- ordered Sn₀.₁₂₅Si₀.₃₇₅Ge₀.₅ (P3m1), phosphorus substitutional on germanium (PGe) (site 2 of 4), substituted fraction x = 1/16: DFT (LDA) density of states within about 0.4 eV of the Fermi level 0.137 states/eV per atom
- TaVC (P3m1), neutral antisite vanadium on the tantalum sublattice, supercell of 27 atoms: DFT-PBEsol density of states within about 0.4 eV of the Fermi level 0.539 states/eV per atom
- Ti₃Co₃Ge₂Si (P3): rev-vdW-DF2 density of states within about 0.4 eV of the Fermi level 0.749 states/eV per atom
- TiW2B6 (R-3m), neutral W-on-Ti antisite, 36-atom cell: r2SCAN+SOC density of states within about 0.4 eV of the Fermi level 0.368 states/eV per atom
- nickeline (NiAs) (P63/mmc): DFT-PBE density of states within about 0.4 eV of the Fermi level 0.610 states/eV per atom
- YNi5 (P6/mmm), Sr substituting for Y, 1 in 6: DFT-PBEsol density of states within about 0.4 eV of the Fermi level 1.248 states/eV per atom, spin polarisation near the Fermi level -24.94 %, largest spin moment on one atom 0.333 μB
- CeNiAs (P63/mmc): DFT-PBE (remark: doubtful) density of states within about 0.4 eV of the Fermi level 1.638 states/eV per atom, spin polarisation near the Fermi level 57.24 %
- SnZnSeTe (R3m), bismuth substitutional on tin (BiSn), substituted fraction x = 1/7: DFT-PBE density of states within about 0.4 eV of the Fermi level 0.258 states/eV per atom
- C54 TiGe₂, hafnium substitutional on titanium (HfTi), 8.33% Hf substitution: DFT (r2SCAN) density of states within about 0.4 eV of the Fermi level 0.363 states/eV per atom
- HfTiSi2 (P21/m): optB88-vdW density of states within about 0.4 eV of the Fermi level 0.373 states/eV per atom
- BaLaAuSi₃ (Amm2), arsenic substitutional on silicon (AsSi) (site 1 of 6), substituted fraction x = 1/12: DFT-PBE density of states within about 0.4 eV of the Fermi level 0.474 states/eV per atom
- Zr2CoNiIn (Cmmm): DFT (LDA) density of states within about 0.4 eV of the Fermi level 0.707 states/eV per atom
- Ni3N (P6322): vdW-DF2 density of states within about 0.4 eV of the Fermi level 0.660 states/eV per atom
- TaSnS2 (P63/mmc), neutral Sn vacancy, 32-atom cell: PW91 density of states within about 0.4 eV of the Fermi level 0.375 states/eV per atom
- W₆MoN₇ (P6̄m2): DFT-PBE density of states within about 0.4 eV of the Fermi level 0.521 states/eV per atom
- NbMoSe₄ (P6̄m2), neutral oxygen interstitial defect (Oᵢ), supercell of 24 atoms: PBE+D3(BJ) density of states within about 0.4 eV of the Fermi level 0.252 states/eV per atom
- Ti₂CoNiSi₈ (Cmmm), zirconium substitutional on titanium (ZrTi), substituted fraction x = 1/4: DFT (r2SCAN) density of states within about 0.4 eV of the Fermi level 0.341 states/eV per atom
- FeIr2Ni4Ge (Pmmm), Cu substituting for Ni, under -0.5% of biaxial strain in the (100) plane (on the ordered crystal's own axes), 12.5% Cu: DFT-PBE density of states within about 0.4 eV of the Fermi level 0.884 states/eV per atom, spin polarisation near the Fermi level -18.78 %, net spin moment of the cell 10.41 μB, largest spin moment on one atom 2.876 μB
- MnP-type PtGe (Pnma): WC density of states within about 0.4 eV of the Fermi level 0.289 states/eV per atom
- VSi₂ (P3₁12), neutral vacancy on the silicon sublattice (v(Si)), supercell of 27 atoms: DFT (r2SCAN) density of states within about 0.4 eV of the Fermi level 0.455 states/eV per atom
- MgCu2 (Fd-3m), neutral Cu vacancy, 24-atom cell: AM05 density of states within about 0.4 eV of the Fermi level 0.356 states/eV per atom
- CoNi₂Si₆ (P3̄m1): DFT (r2SCAN) density of states within about 0.4 eV of the Fermi level 0.174 states/eV per atom
- YB₂C₂ (P4/mbm): LAK density of states within about 0.4 eV of the Fermi level 0.167 states/eV per atom
- ordered Si₂.₅Ge₁.₅C (Cm), tin substitutional on germanium (SnGe) (site 2 of 3), substituted fraction x = 1/9: DFT-PBEsol density of states within about 0.4 eV of the Fermi level 0.145 states/eV per atom
- ZrTe₂ (P3̄m1), iodine substitutional on tellurium (ITe), -0.75% biaxial strain in the (0001) plane, 1/18 doping: DFT (LDA) density of states within about 0.4 eV of the Fermi level 0.372 states/eV per atom
- Sn₂S₂SeTe (P3m1), arsenic substitutional on sulfur (AsS) (site 1 of 2), 12.5% As substitution: PBE+D3(BJ) density of states within about 0.4 eV of the Fermi level 0.335 states/eV per atom
- Au₄Pb₂P₃Sb (Cm): DFT-PBE density of states within about 0.4 eV of the Fermi level 0.368 states/eV per atom
- TiNb₅C₃N₃ (Cm): DFT (LDA) density of states within about 0.4 eV of the Fermi level 0.396 states/eV per atom
- ε-TaN (P6̄2m), boron substitutional on nitrogen (BN), substituted fraction x = 1/18: DFT-PBEsol density of states within about 0.4 eV of the Fermi level 0.116 states/eV per atom
- TaMoSe4 (P-3m1): DFT (r2SCAN) (remark: doubtful: the average over energy may be far from the value at the Fermi level itself, and can even change the other way) density of states within about 0.4 eV of the Fermi level 0.329 states/eV per atom
- ReO3 (R-3m): DFT-PBE density of states within about 0.4 eV of the Fermi level 0.217 states/eV per atom
- Zr₂Fe (I4/mcm), neutral vacancy on the iron sublattice (VFe), supercell of 24 atoms: DFT (r2SCAN) density of states within about 0.4 eV of the Fermi level 1.030 states/eV per atom